DFT results

With r²SCAN, we obtain for AlGa3U2 [#194] a (ρλ)_max (worst transport axis) of 39.6 ×10⁻¹⁶ Ω m².